Simulation summary

a NbCr2 contact on Si (100) was studied in r²SCAN with HSE06 band edges (remark: this method failed its lab check), where its Φ_Bn equals 0.52 eV and its Φ_Bp equals 0.60 eV.
Within r²SCAN+rVV10, Cr (110)/orthorhombic perovskite-structured YAlO3 (001) (remark: this method failed a lab check: a work of adhesion's change between two substrates) is found to have an interface separation energy of 2.15 J m-2, an adhesion energy W_ad (capped at twice the metal's surface energy) of 2.15 J m-2 and an equilibrium contact angle of 108 °.
an AgBr (100)/BaHfN2 (001) junction was studied in r²SCAN+rVV10 with HSE06 band edges, where its ΔE_v (AgBr relative to BaHfN2) equals 0.65 eV and its ΔE_c (AgBr relative to BaHfN2) equals 0.45 eV.
Within r²SCAN+rVV10 with HSE06 band edges, monoclinic ZrO2 (111) covered by ScAl3 (100) (remark: this method failed a lab check: a barrier's change between two metals on one substrate) is found to have a Φ_Bn of 0.93 eV and a Φ_Bp of 4.27 eV.
Within r²SCAN+rVV10, the NiSb (10-10)/NdBO3 (100) interface is found to have a shortest distance across the interface of 2.21 Å and an interface dipole potential of 1.16 eV.
Within r²SCAN+rVV10, Al3Sc (111)/Al2O3 (11−20) (corundum type) (remark: this method failed a lab check: a work of adhesion's change between two substrates) is found to have an interface separation energy of 1.25 J m-2, an adhesion energy W_ad (capped at twice the metal's surface energy) of 1.25 J m-2 and an equilibrium contact angle of 100 °.
Within r²SCAN+rVV10, Pd (111)/zircon-structured YPO4 (100) (remark: this method failed a lab check: a work of adhesion's change between two substrates) is found to have an interface separation energy of 0.84 J m-2, an adhesion energy W_ad (capped at twice the metal's surface energy) of 0.84 J m-2 and an equilibrium contact angle of 124 °.
a Nb3Ga2 contact on GaSb (110) was studied in r²SCAN with HSE06 band edges (remark: this method failed its lab check), where its Φ_Bn equals 0.26 eV and its Φ_Bp equals 0.28 eV.